First-principles data

DFT (r2SCAN) gives tetragonal Fe₂Ba₃O₅F₂ in #139 an energy of formation of -2.81 eV/atom.